Simulation summary

[M06-2X] C52H46O4 in #2: computed smallest direct gap = 4.947 eV